Relaxed structures from a DFT study of these cases:
- (cyclopentadienyl)trimethoxohafnium adsorbed on a full inhibitor layer of aniline (bound by aniline → C6H6N* + ½ H2; 5.4 per nm²) on bare Cu(111)
- the reaction HfCp(OMe)3 → Hf(C5H5)(OMe)2* + OMe* (HfCp(OMe)3 = (cyclopentadienyl)trimethoxohafnium) at a full inhibitor layer of aniline (bound by aniline → C6H6N* + ½ H2; 5.4 per nm²) on bare Cu(111)
- the reaction [C6H6N]* + HfCp(OMe)3 → OMe* + [C6H6N]Hf(C5H5)(OMe)2 (HfCp(OMe)3 = (cyclopentadienyl)trimethoxohafnium) at a full inhibitor layer of aniline (bound by aniline → C6H6N* + ½ H2; 5.4 per nm²) on bare Cu(111)
- (cyclopentadienyl)trimethoxohafnium adsorbed on a full inhibitor layer of aniline (bound by aniline → C6H6N* + ½ H2; 5.4 per nm²), less one molecule per cell, on bare Cu(111)
- the reaction HfCp(OMe)3 → Hf(OMe)3* + C5H5* (HfCp(OMe)3 = (cyclopentadienyl)trimethoxohafnium) at a full inhibitor layer of aniline (bound by aniline → C6H6N* + ½ H2; 5.4 per nm²), less one molecule per cell, on bare Cu(111)
- the reaction [C6H5N]H* + HfCp(OMe)3 → [C6H5N]Hf(C5H5)(OMe)2* + MeOH (HfCp(OMe)3 = (cyclopentadienyl)trimethoxohafnium) at a full inhibitor layer of aniline (bound by aniline → C6H6N* + ½ H2; 5.4 per nm²), less one molecule per cell, on bare Cu(111)
- the reaction HfCp(OMe)3 → Hf(C5H5)(OMe)2* + OMe* (HfCp(OMe)3 = (cyclopentadienyl)trimethoxohafnium) at a full inhibitor layer of aniline (bound by aniline → C6H6N* + ½ H2; 5.4 per nm²), less one molecule per cell, on bare Cu(111)

They can include metastable forms and reference structures, such as a clean host or a free molecule. Learned potentials proposed many of the starting structures, and made any amorphous part.

A slab (C50Cu108H56HfN7O3), relaxed in r2SCAN+rVV10 with the first 54 atoms held:
225
Lattice="13.0813 0 0 -6.5407 11.3288 0 0 0 32.5" pbc="T T F"
Cu 2.907 0 6
Cu 7.267 0 6
Cu 11.628 0 6
Cu 0.727 1.259 6
Cu 5.087 1.259 6
Cu 9.448 1.259 6
Cu -1.454 2.518 6
Cu 2.907 2.518 6
Cu 7.267 2.518 6
Cu 0.727 3.776 6
Cu 5.087 3.776 6
Cu 9.448 3.776 6
Cu -1.454 5.035 6
Cu 2.907 5.035 6
Cu 7.267 5.035 6
Cu -3.634 6.294 6
Cu 0.727 6.294 6
Cu 5.087 6.294 6
Cu -1.454 7.553 6
Cu 2.907 7.553 6
Cu 7.267 7.553 6
Cu -3.634 8.811 6
Cu 0.727 8.811 6
Cu 5.087 8.811 6
Cu -5.814 10.07 6
Cu -1.453 10.07 6
Cu 2.907 10.07 6
Cu 1.454 0 8.056
Cu 5.814 0 8.056
Cu 10.174 0 8.056
Cu -0.727 1.259 8.056
Cu 3.634 1.259 8.056
Cu 7.994 1.259 8.056
Cu 1.454 2.518 8.056
Cu 5.814 2.518 8.056
Cu 10.174 2.518 8.056
Cu -0.727 3.776 8.056
Cu 3.634 3.776 8.056
Cu 7.994 3.776 8.056
Cu -2.907 5.035 8.056
Cu 1.454 5.035 8.056
Cu 5.814 5.035 8.056
Cu -0.727 6.294 8.056
Cu 3.634 6.294 8.056
Cu 7.994 6.294 8.056
Cu -2.907 7.553 8.056
Cu 1.454 7.553 8.056
Cu 5.814 7.553 8.056
Cu -5.087 8.811 8.056
Cu -0.727 8.811 8.056
Cu 3.634 8.811 8.056
Cu -2.907 10.07 8.056
Cu 1.454 10.07 8.056
Cu 5.814 10.07 8.056
Cu 8.677 0.018 10.083
Cu 6.533 1.209 10.095
Cu 10.895 1.243 10.08
Cu 2.189 1.285 10.131
Cu 0 2.475 10.106
Cu 4.353 2.506 10.088
Cu 8.721 2.521 10.083
Cu 6.489 3.749 10.097
Cu 10.894 3.732 10.117
Cu 2.19 3.788 10.105
Cu -0.001 5.049 10.11
Cu 4.327 5.009 10.143
Cu 8.717 5.003 10.078
Cu -2.191 6.254 10.081
Cu 2.188 6.318 10.134
Cu 6.553 6.291 10.094
Cu 0.026 7.542 10.137
Cu 4.362 7.542 10.089
Cu 8.71 7.556 10.148
Cu -2.193 8.786 10.084
Cu 2.164 8.799 10.081
Cu -0.044 10.038 10.134
Cu 4.379 10.033 10.063
Cu -4.346 10.054 10.117
Cu -6.51 11.323 10.091
Cu -2.22 11.298 10.129
Cu 6.531 8.749 10.175
Cu 0.738 3.742 12.041
Cu 7.236 4.965 12.045
Cu -1.446 7.467 12.042
Cu 2.9 10.169 11.968
Cu 5.114 11.278 12.039
Cu 5.085 1.218 12.064
Cu 9.447 1.26 12.119
Cu -1.396 2.422 12.139
Cu 7.238 2.448 12.062
Cu -1.453 4.955 12.146
Cu 9.45 6.232 12.082
Cu 5.108 6.256 12.065
Cu 3.019 7.676 12.147
Cu 7.273 10.005 12.074
Cu 2.849 0.069 12.187
Cu 0.747 1.219 12.234
Cu 2.982 2.632 12.17
Cu 9.37 3.758 12.163
Cu 2.837 5.178 12.208
Cu -3.629 8.747 12.205
Cu 0.777 8.789 12.177
Cu -1.57 10.022 12.181
Cu 5.128 3.753 12.268
Cu 0.699 6.287 12.27
Cu 5.153 8.796 12.264
Cu 0.649 11.271 12.252
Cu 7.289 7.415 12.356
N 3.867 8.656 13.825
N 0.405 9.974 13.821
N 1.857 0.823 13.883
N 3.969 3.387 13.876
N 1.9 6.023 13.904
N -2.767 9.396 13.882
H 3.403 9.562 13.923
H -0.433 9.419 13.992
H 2.396 1.648 14.138
H 3.504 4.268 14.095
H 2.298 6.947 14.073
C -1.614 4.059 14.208
C 10.057 4.246 14.242
H 6.857 4.694 14.247
H -1.843 6.873 14.157
N 7.818 7.205 14.248
H 6.894 9.916 14.193
H -3.155 10.297 14.153
C 10.478 1.979 14.268
C -1.357 2.651 14.256
C 9.44 2.966 14.268
H 8.163 0.857 14.428
H 5.197 1.004 14.355
H -0.887 4.821 14.446
H 9.577 5.189 14.448
H 10.357 0.93 14.497
H -0.416 2.179 14.5
H 8.402 2.788 14.494
H 1.078 3.562 14.483
H 8.241 8.084 14.537
H 4.916 6.314 14.662
C 1.456 0.226 15.079
C 4.333 2.839 15.109
C -1.961 7.413 15.099
C 4.162 8.273 15.138
C -2.445 8.73 15.066
C 0.881 10.319 15.086
C -5.832 10.372 15.123
C 4.947 1.588 15.243
C 7.226 5.054 15.211
C 1.555 5.53 15.163
C 8.052 0.216 15.294
C 7.743 6.383 15.293
C 1.113 4.219 15.35
C 4.691 7.02 15.46
H 3.514 10.149 15.964
H 0.155 8.552 16.071
H 6.77 3.23 16.197
H 3.574 4.52 16.218
H 2.056 7.346 16.209
C 3.897 9.162 16.194
C 0.647 9.506 16.205
C 1.843 0.787 16.311
H 2.421 1.7 16.314
C 4.046 3.55 16.291
C 7.173 4.232 16.297
H -1.249 5.785 16.303
C 1.678 6.338 16.31
C -1.635 6.799 16.3
H 6.42 8.819 16.32
C -2.613 9.385 16.299
C 6.956 9.755 16.328
H -3.006 10.392 16.305
C 5.233 1.073 16.5
H 5.688 0.099 16.579
C 8.429 0.627 16.561
C 0.724 3.765 16.6
C 8.188 6.811 16.585
H 11.816 1.219 16.653
H 8.917 1.588 16.672
H 0.352 2.757 16.698
H -4.49 7.808 16.682
C 4.91 6.675 16.785
H 5.308 5.697 17.011
C 1.523 0.18 17.515
C 4.338 3.033 17.541
C -1.776 7.475 17.508
C -2.276 8.773 17.494
C 4.11 8.804 17.512
C 1.016 9.923 17.473
C -5.725 10.313 17.538
C 7.594 4.673 17.59
C 1.343 5.863 17.565
C 11.498 1.453 17.671
C 4.934 1.781 17.659
O 10.735 2.642 17.683
C 0.837 4.575 17.723
C 8.047 6.031 17.692
C 1.639 11.152 17.667
C 4.619 7.55 17.823
H 10.907 0.614 18.046
H -0.695 1.574 18.293
H 0.815 9.27 18.317
H 3.885 9.519 18.296
H 1.855 0.648 18.438
H 4.087 3.618 18.421
H 7.058 4.233 18.441
H 1.467 6.518 18.422
H -1.498 6.991 18.434
H -2.407 9.325 18.419
H 7.119 9.814 18.471
H 5.156 1.351 18.629
Hf 9.499 3.737 18.614
H 8.467 0.153 18.659
H 0.551 4.197 18.698
H 8.293 6.456 18.662
H 4.792 7.256 18.852
O -2.682 4.993 19.726
O 8.573 2.584 19.79
H 6.799 1.733 20.349
H -0.783 5.579 20.257
C -1.808 5.59 20.639
C 7.804 1.912 20.744
H -2.104 6.628 20.812
H 8.257 0.947 20.99
H -1.833 5.06 21.595
H 7.726 2.505 21.66

A slab (C50Cu108H56HfN7O3), relaxed in r2SCAN+rVV10 with the first 54 atoms held:
225
Lattice="13.0813 0 0 -6.5407 11.3288 0 0 0 32.5" pbc="T T F"
Cu 2.907 0 6
Cu 7.267 0 6
Cu 11.628 0 6
Cu 0.727 1.259 6
Cu 5.087 1.259 6
Cu 9.448 1.259 6
Cu -1.454 2.518 6
Cu 2.907 2.518 6
Cu 7.267 2.518 6
Cu 0.727 3.776 6
Cu 5.087 3.776 6
Cu 9.448 3.776 6
Cu -1.454 5.035 6
Cu 2.907 5.035 6
Cu 7.267 5.035 6
Cu -3.634 6.294 6
Cu 0.727 6.294 6
Cu 5.087 6.294 6
Cu -1.454 7.553 6
Cu 2.907 7.553 6
Cu 7.267 7.553 6
Cu -3.634 8.811 6
Cu 0.727 8.811 6
Cu 5.087 8.811 6
Cu -5.814 10.07 6
Cu -1.453 10.07 6
Cu 2.907 10.07 6
Cu 1.454 0 8.056
Cu 5.814 0 8.056
Cu 10.174 0 8.056
Cu -0.727 1.259 8.056
Cu 3.634 1.259 8.056
Cu 7.994 1.259 8.056
Cu 1.454 2.518 8.056
Cu 5.814 2.518 8.056
Cu 10.174 2.518 8.056
Cu -0.727 3.776 8.056
Cu 3.634 3.776 8.056
Cu 7.994 3.776 8.056
Cu -2.907 5.035 8.056
Cu 1.454 5.035 8.056
Cu 5.814 5.035 8.056
Cu -0.727 6.294 8.056
Cu 3.634 6.294 8.056
Cu 7.994 6.294 8.056
Cu -2.907 7.553 8.056
Cu 1.454 7.553 8.056
Cu 5.814 7.553 8.056
Cu -5.087 8.811 8.056
Cu -0.727 8.811 8.056
Cu 3.634 8.811 8.056
Cu -2.907 10.07 8.056
Cu 1.454 10.07 8.056
Cu 5.814 10.07 8.056
Cu 8.705 0.023 10.053
Cu 6.52 1.238 10.06
Cu 2.204 1.265 10.142
Cu 10.898 1.25 10.086
Cu 0.012 2.469 10.104
Cu 4.352 2.495 10.097
Cu 8.723 2.52 10.087
Cu 10.893 3.731 10.1
Cu 2.196 3.775 10.1
Cu 6.485 3.757 10.099
Cu 0 5.038 10.1
Cu 4.324 5.007 10.142
Cu 8.711 5.017 10.071
Cu -2.197 6.259 10.07
Cu 2.184 6.315 10.127
Cu 6.546 6.299 10.091
Cu 0.019 7.539 10.131
Cu 4.352 7.544 10.091
Cu -2.187 8.801 10.126
Cu 2.146 8.802 10.09
Cu -0.05 10.032 10.134
Cu 4.383 10.033 10.063
Cu -4.344 10.053 10.119
Cu -6.509 11.318 10.09
Cu 8.706 7.572 10.158
Cu 6.525 8.749 10.178
Cu -2.202 11.264 10.189
Cu 0.745 3.735 12.039
Cu 7.224 4.981 12.042
Cu -1.465 7.447 12.032
Cu 2.892 10.176 11.959
Cu 5.118 11.286 12.036
Cu 7.251 0.017 12.058
Cu 5.114 1.186 12.089
Cu 9.462 1.269 12.148
Cu -1.373 2.454 12.129
Cu 7.236 2.481 12.061
Cu 9.378 3.799 12.127
Cu -1.464 4.961 12.114
Cu 5.089 6.259 12.064
Cu 9.444 6.256 12.077
Cu 2.98 7.67 12.144
Cu 7.276 9.991 12.076
Cu 2.9 0.026 12.219
Cu 0.765 1.198 12.223
Cu 2.979 2.59 12.173
Cu 2.829 5.161 12.193
Cu 0.68 6.276 12.236
Cu -3.586 8.78 12.228
Cu 0.763 8.855 12.198
Cu 5.109 3.748 12.279
Cu 5.128 8.798 12.267
Cu 7.276 7.415 12.365
Cu -1.403 9.989 12.662
N 3.805 8.638 13.804
N 1.786 0.769 13.9
N 3.898 3.354 13.867
N 1.827 5.938 13.875
H 3.321 9.534 13.901
N 0.12 9.203 14.011
N -2.964 9.335 14.013
H 3.434 4.238 14.079
H 2.232 6.85 14.078
H 7.787 0.321 14.19
H 2.326 1.587 14.171
C 10.232 1.664 14.238
C 11.487 2.347 14.241
C 9.197 2.649 14.23
C -1.863 3.745 14.204
C 9.809 3.934 14.221
H 6.768 4.586 14.216
H -2.147 6.774 14.186
H 6.796 9.871 14.174
N 7.677 7.12 14.28
H -0.314 8.335 14.317
H -3.382 10.218 14.296
H 5.042 0.94 14.359
H 8.149 2.465 14.418
H 0.89 3.473 14.394
H -1.137 4.524 14.398
H 10.108 0.626 14.512
H -0.651 1.884 14.498
H 9.33 4.87 14.459
H 4.814 6.281 14.636
H 8.081 8 14.596
C 1.334 0.184 15.085
C 4.197 2.783 15.106
C 1.406 5.431 15.107
C 4.023 8.222 15.122
C -5.969 10.338 15.112
C 1.13 11.135 15.145
C 4.778 1.518 15.248
C 7.077 4.948 15.199
C -2.242 7.281 15.15
C -2.682 8.616 15.17
C 0.538 9.865 15.155
C 0.921 4.13 15.264
C 7.565 6.288 15.313
C 4.548 6.967 15.439
H 3.29 10.062 15.961
H 6.589 3.117 16.152
H 3.412 4.456 16.207
H 1.9 7.229 16.18
C 3.69 9.081 16.183
C 8.083 0.416 16.323
C 1.677 0.751 16.326
H 8.557 1.388 16.282
H 2.259 1.661 16.343
C 3.874 3.482 16.285
C 6.978 4.121 16.277
H -1.594 5.577 16.281
C 1.5 6.227 16.263
C -1.946 6.602 16.323
H 6.213 8.809 16.292
C 6.76 9.738 16.312
C -2.846 9.218 16.432
C 0.354 9.263 16.416
C 5.011 0.981 16.505
C 0.484 3.675 16.5
H -0.116 8.292 16.462
H -3.209 10.236 16.48
H 11.471 1.106 16.641
H 0.082 2.676 16.579
C 7.929 6.714 16.632
H -1.103 11.321 16.582
C 4.723 6.599 16.764
H 8.297 7.722 16.756
H 5.125 5.623 16.985
C 1.298 0.164 17.523
C 4.124 2.949 17.538
C 1.11 5.752 17.502
C 3.862 8.701 17.501
C 7.115 10.307 17.531
C 0.58 4.471 17.633
C 7.332 4.557 17.595
C -2.083 7.227 17.559
C -2.549 8.537 17.6
C 0.763 9.873 17.584
C 1.377 11.122 17.553
C 11.184 1.293 17.677
C 4.697 1.687 17.662
O 10.296 2.387 17.746
C 7.756 5.923 17.723
C 4.384 7.452 17.807
H 10.71 0.39 18.069
H 12.087 1.505 18.254
H 3.587 9.393 18.29
H 3.852 3.527 18.416
H 6.722 4.129 18.403
H 1.209 6.403 18.365
H 8.259 0.277 18.46
H 1.597 0.639 18.453
H -1.831 6.691 18.464
H 0.605 9.358 18.527
H 6.829 9.824 18.458
H 4.882 1.246 18.635
H 0.253 4.094 18.596
H -2.678 9.047 18.55
Hf 9.086 3.483 18.707
H 7.954 6.341 18.707
H 4.525 7.14 18.836
O 10.008 4.739 19.797
O 8.096 2.38 19.883
H 6.924 0.735 20.233
H -1.215 5.322 20.451
C -2.271 5.403 20.726
C 7.401 1.557 20.774
H -2.539 6.464 20.759
H 6.627 2.131 21.291
H 8.085 1.14 21.519
H -2.409 4.979 21.726

A slab (C42Cu108H42N7), relaxed in r2SCAN+rVV10 with the first 54 atoms held:
199
Lattice="13.0813 0 0 -6.5407 11.3288 0 0 0 27.5" pbc="T T F"
Cu 2.907 0 6
Cu 7.267 0 6
Cu 11.628 0 6
Cu 0.727 1.259 6
Cu 5.087 1.259 6
Cu 9.448 1.259 6
Cu -1.454 2.518 6
Cu 2.907 2.518 6
Cu 7.267 2.518 6
Cu 0.727 3.776 6
Cu 5.087 3.776 6
Cu 9.448 3.776 6
Cu -1.454 5.035 6
Cu 2.907 5.035 6
Cu 7.267 5.035 6
Cu -3.634 6.294 6
Cu 0.727 6.294 6
Cu 5.087 6.294 6
Cu -1.454 7.553 6
Cu 2.907 7.553 6
Cu 7.267 7.553 6
Cu -3.634 8.811 6
Cu 0.727 8.811 6
Cu 5.087 8.811 6
Cu -5.814 10.07 6
Cu -1.453 10.07 6
Cu 2.907 10.07 6
Cu 1.454 0 8.055
Cu 5.814 0 8.055
Cu 10.174 0 8.055
Cu -0.727 1.259 8.055
Cu 3.634 1.259 8.055
Cu 7.994 1.259 8.055
Cu 1.454 2.518 8.055
Cu 5.814 2.518 8.055
Cu 10.174 2.518 8.055
Cu -0.727 3.776 8.055
Cu 3.634 3.776 8.055
Cu 7.994 3.776 8.055
Cu -2.907 5.035 8.055
Cu 1.454 5.035 8.055
Cu 5.814 5.035 8.055
Cu -0.727 6.294 8.055
Cu 3.634 6.294 8.055
Cu 7.994 6.294 8.055
Cu -2.907 7.553 8.055
Cu 1.454 7.553 8.055
Cu 5.814 7.553 8.055
Cu -5.087 8.811 8.055
Cu -0.727 8.811 8.055
Cu 3.634 8.811 8.055
Cu -2.907 10.07 8.055
Cu 1.454 10.07 8.055
Cu 5.814 10.07 8.055
Cu 8.705 0.001 10.038
Cu 6.513 1.237 10.06
Cu 10.901 1.234 10.071
Cu 2.185 1.266 10.147
Cu 0.004 2.472 10.11
Cu 4.342 2.495 10.094
Cu 8.709 2.52 10.062
Cu 2.174 3.774 10.111
Cu 6.482 3.758 10.096
Cu 10.905 3.753 10.07
Cu 0 5.05 10.09
Cu 4.315 5.003 10.139
Cu 8.726 5.034 10.094
Cu -2.224 6.279 10.105
Cu 2.183 6.317 10.13
Cu 6.548 6.286 10.084
Cu 0.019 7.543 10.132
Cu 4.357 7.541 10.085
Cu -2.176 8.804 10.115
Cu 2.166 8.805 10.091
Cu -0.046 10.042 10.141
Cu 4.396 10.034 10.072
Cu -4.349 10.055 10.115
Cu -6.518 11.316 10.098
Cu -4.351 7.563 10.177
Cu 6.536 8.748 10.165
Cu -2.21 11.27 10.195
Cu 7.246 4.952 12.037
Cu -1.455 7.471 12.049
Cu 2.927 10.178 11.979
Cu 7.28 0.03 12.058
Cu 11.632 0.008 12.087
Cu 5.123 1.206 12.082
Cu 9.461 1.281 12.083
Cu 7.284 2.478 12.059
Cu 11.605 2.489 12.119
Cu 0.669 3.735 12.058
Cu 9.46 3.733 12.1
Cu -1.492 4.984 12.087
Cu 5.096 6.246 12.054
Cu 2.995 7.647 12.148
Cu 7.269 10.008 12.073
Cu 2.858 0.071 12.219
Cu 2.955 2.596 12.17
Cu 2.803 5.136 12.187
Cu 0.672 6.286 12.231
Cu -3.542 8.843 12.193
Cu 5.137 8.812 12.244
Cu 0.804 8.851 12.172
Cu 0.685 1.238 12.263
Cu 5.107 3.737 12.254
Cu 9.43 6.238 12.269
Cu 7.265 7.446 12.281
Cu -1.34 10.029 12.59
N 3.925 3.324 13.829
N 3.892 8.501 13.784
N 1.785 0.758 13.866
H 7.399 4.176 13.852
N 1.766 5.867 13.851
N 8.296 6.76 13.891
N -2.784 9.42 13.941
H 8.351 0.281 13.97
N 0.351 9.317 13.987
H 3.399 9.367 14.01
H 0.295 3.59 14.089
H 3.454 4.19 14.089
H 2.249 6.718 14.136
H -1.788 6.903 14.116
H 7.142 9.642 14.086
H 5.255 0.968 14.2
H 2.24 1.618 14.169
H -3.237 10.28 14.24
H 5.144 6.134 14.263
H 8.655 7.635 14.267
H -0.169 8.527 14.363
C 7.687 4.567 14.836
C 1.371 0.103 15.038
C 4.272 2.705 15.042
C 0.547 4.087 15.031
C 1.288 5.273 15.027
C 8.115 5.89 14.977
C 4.239 7.946 15.025
C -5.757 10.164 15.032
C 1.669 11.154 14.954
C 4.947 1.485 15.115
C -1.922 7.416 15.075
C -2.454 8.713 15.103
C 0.931 9.965 15.067
C 4.869 6.707 15.153
H 7.232 2.691 15.75
H 9.308 1.38 15.925
C 7.586 3.701 15.912
C 8.742 0.466 16.065
H 3.505 9.645 16.11
H -0.485 2.605 16.171
C 0.094 3.52 16.213
H 3.373 4.258 16.222
H -1.267 5.711 16.176
C -1.632 6.726 16.24
H 6.582 8.516 16.166
C 3.941 8.66 16.195
C 6.996 9.514 16.21
C 1.597 0.704 16.286
C 5.262 0.918 16.34
H 2.068 1.677 16.325
C 3.913 3.322 16.25
C 1.561 5.871 16.27
C 8.39 6.324 16.283
H 2.13 6.794 16.3
C 5.175 6.199 16.407
H 8.693 7.35 16.443
C -2.674 9.291 16.364
C 0.765 9.443 16.367
H -3.099 10.285 16.421
H -0.755 11.304 16.366
H 5.676 5.246 16.48
H 0.214 8.519 16.495
C 7.909 4.138 17.193
C 1.998 11.281 17.341
C 0.393 4.109 17.438
C 8.3 5.461 17.364
C 4.223 8.136 17.445
C 7.21 10.128 17.44
C 1.236 0.068 17.465
C 4.919 1.55 17.53
C 4.242 2.762 17.473
C 1.13 5.289 17.452
C -1.834 7.322 17.481
C -2.363 8.607 17.53
C 1.275 10.097 17.475
C 4.842 6.897 17.562
H 7.827 3.462 18.036
H 8.945 0.458 18.208
H 3.974 8.718 18.326
H 1.425 0.568 18.409
H 3.956 3.281 18.382
H 0.049 3.658 18.361
H 1.369 5.775 18.392
H 8.542 5.837 18.352
H -1.604 6.777 18.388
H 6.943 9.615 18.356
H 5.18 1.097 18.479
H 5.084 6.483 18.534
H -2.547 9.09 18.483
H 1.111 9.666 18.457

A slab (C50Cu108H56HfN7O3), relaxed in r2SCAN+rVV10 with the first 54 atoms held:
225
Lattice="13.0813 0 0 -6.5407 11.3288 0 0 0 32.5" pbc="T T F"
Cu 2.907 0 6
Cu 7.267 0 6
Cu 11.628 0 6
Cu 0.727 1.259 6
Cu 5.087 1.259 6
Cu 9.448 1.259 6
Cu -1.454 2.518 6
Cu 2.907 2.518 6
Cu 7.267 2.518 6
Cu 0.727 3.776 6
Cu 5.087 3.776 6
Cu 9.448 3.776 6
Cu -1.454 5.035 6
Cu 2.907 5.035 6
Cu 7.267 5.035 6
Cu -3.634 6.294 6
Cu 0.727 6.294 6
Cu 5.087 6.294 6
Cu -1.454 7.553 6
Cu 2.907 7.553 6
Cu 7.267 7.553 6
Cu -3.634 8.811 6
Cu 0.727 8.811 6
Cu 5.087 8.811 6
Cu -5.814 10.07 6
Cu -1.453 10.07 6
Cu 2.907 10.07 6
Cu 1.454 0 8.056
Cu 5.814 0 8.056
Cu 10.174 0 8.056
Cu -0.727 1.259 8.056
Cu 3.634 1.259 8.056
Cu 7.994 1.259 8.056
Cu 1.454 2.518 8.056
Cu 5.814 2.518 8.056
Cu 10.174 2.518 8.056
Cu -0.727 3.776 8.056
Cu 3.634 3.776 8.056
Cu 7.994 3.776 8.056
Cu -2.907 5.035 8.056
Cu 1.454 5.035 8.056
Cu 5.814 5.035 8.056
Cu -0.727 6.294 8.056
Cu 3.634 6.294 8.056
Cu 7.994 6.294 8.056
Cu -2.907 7.553 8.056
Cu 1.454 7.553 8.056
Cu 5.814 7.553 8.056
Cu -5.087 8.811 8.056
Cu -0.727 8.811 8.056
Cu 3.634 8.811 8.056
Cu -2.907 10.07 8.056
Cu 1.454 10.07 8.056
Cu 5.814 10.07 8.056
Cu 8.699 0.003 10.057
Cu 10.873 1.234 10.071
Cu 2.172 1.276 10.102
Cu 6.557 1.278 10.099
Cu -0.011 2.471 10.092
Cu 4.351 2.502 10.105
Cu 8.706 2.543 10.143
Cu 2.191 3.763 10.1
Cu 10.882 3.76 10.056
Cu 0.015 5.033 10.059
Cu 4.333 5 10.143
Cu 8.704 5.013 10.101
Cu -2.198 6.288 10.06
Cu 2.197 6.309 10.125
Cu 6.548 6.274 10.089
Cu 0.018 7.534 10.138
Cu 4.362 7.542 10.102
Cu -4.356 7.558 10.118
Cu -2.199 8.809 10.117
Cu 2.146 8.781 10.12
Cu -4.39 10.029 10.1
Cu 4.36 10.023 10.082
Cu -2.15 11.284 10.06
Cu 6.553 11.304 10.095
Cu 6.497 3.756 10.181
Cu 6.517 8.823 10.198
Cu -0.024 10.012 10.178
Cu -3.576 11.312 11.949
Cu 5.108 1.173 12.045
Cu 0.683 3.709 12.03
Cu -1.427 5.035 12.017
Cu 2.872 10.125 12.008
Cu 5.052 11.292 12.04
Cu 9.419 1.245 12.12
Cu 11.6 2.489 12.059
Cu 5.131 6.229 12.07
Cu 9.433 6.287 12.106
Cu -1.448 7.487 12.056
Cu 7.285 7.519 12.131
Cu 0.704 11.317 12.083
Cu 0.677 1.24 12.187
Cu 2.898 2.466 12.209
Cu 9.523 3.871 12.173
Cu 7.268 5.008 12.187
Cu 2.837 5.071 12.159
Cu 0.707 6.244 12.173
Cu 2.999 7.615 12.184
Cu -3.646 8.758 12.244
Cu 7.241 2.543 12.265
Cu 5.032 3.715 12.294
Cu 0.75 8.813 12.33
Cu 5.139 8.781 12.296
Cu -1.463 9.975 12.341
Cu -5.808 10.062 12.3
N 1.047 0.106 13.792
N 1.751 5.678 13.794
N 3.802 3.189 13.853
N 3.994 8.355 13.869
N -2.737 9.367 13.91
H 2.034 0.291 13.971
H 0.295 3.364 14.038
H 5.132 0.842 14.098
C 10.184 2.829 14.111
H 3.314 4.037 14.135
H 5.299 5.988 14.141
H 2.222 6.527 14.105
H -1.939 6.79 14.063
H 3.465 9.182 14.142
C 9.242 1.773 14.159
H 11.242 2.576 14.225
C 9.772 4.181 14.242
N 0.655 8.495 14.21
H -3.098 10.262 14.226
C 7.849 2.087 14.286
C 7.404 3.421 14.408
H 0.23 7.603 14.437
H 1.65 10.887 14.355
H 4.982 11.06 14.362
H 9.601 0.798 14.46
H 7.161 1.293 14.539
H -2.534 4.881 14.512
H 6.393 3.557 14.777
C 8.448 4.361 14.914
C 0.433 0.164 15.048
C 4.735 1.249 15.034
C 4.029 2.455 15.023
C 0.47 3.916 14.968
C 1.218 5.098 14.954
C -2.144 7.257 15.032
C 4.896 6.409 15.068
C 4.26 7.656 15.053
C -2.578 8.587 15.06
C 5.603 11.29 15.23
C 1.414 10.489 15.338
C 0.84 9.211 15.356
H 2.269 0.644 16.047
N 8.298 5.023 15.968
H 7.827 7.032 16.008
H -0.606 2.484 16.135
H 6.742 8.936 16.132
C 1.215 0.433 16.179
C 4.972 0.559 16.213
C -0.025 3.396 16.154
H 5.511 4.717 16.235
H -1.626 5.501 16.157
C 1.462 5.715 16.187
C 5.026 5.683 16.24
C -1.971 6.526 16.197
H 2.054 6.619 16.203
H -1.009 10.964 16.183
C 3.547 2.93 16.255
H 2.992 3.856 16.284
C 3.838 8.179 16.289
C -2.862 9.131 16.322
H 3.352 9.145 16.314
H -3.246 10.139 16.38
C 11.591 0.01 16.503
H 8.595 0.872 16.461
C 1.649 11.198 16.508
C 0.503 8.69 16.625
H 3.989 11.179 16.63
H 10.165 3.041 16.714
H 0.035 7.723 16.68
O 7.593 7.228 16.927
C 7.12 8.571 17.085
C 0.663 0.465 17.447
C 4.475 1.035 17.42
C 3.768 2.232 17.429
C 0.227 4.023 17.37
C 0.982 5.188 17.374
C 4.552 6.189 17.446
C -2.197 7.104 17.44
H -5.154 9.21 17.427
C 3.984 7.457 17.463
C -2.638 8.421 17.486
C 12.382 0.246 17.622
C 10.006 2.996 17.8
H 6.309 8.564 17.805
C 0.768 9.384 17.788
C 1.356 10.648 17.75
H 9.191 2.284 17.988
O 6.898 3.777 18.099
Hf 8.088 5.324 18.072
H 4.652 0.481 18.335
H 1.303 0.677 18.296
H 10.916 2.59 18.252
H -0.163 3.608 18.291
O 9.718 4.252 18.34
H 4.635 5.592 18.347
H 1.201 5.702 18.305
H -2.005 6.53 18.336
H 3.372 2.632 18.356
H 3.615 7.887 18.389
H -2.809 8.909 18.44
H 6.696 1.779 18.477
H 11.936 0.267 18.609
H 0.498 8.936 18.739
H 1.559 11.201 18.659
C 6.712 2.732 19.011
H -4.599 8.256 19.386
H 5.752 2.832 19.534
H 5.978 7.313 19.513
H 7.508 2.695 19.765
C 6.868 6.795 19.829
C 8.193 7.29 19.763
C 9.051 6.306 20.291
C 6.916 5.513 20.417
H -2.956 6.362 20.362
H 6.069 4.867 20.589
C 8.261 5.207 20.693
H 8.638 4.281 21.098
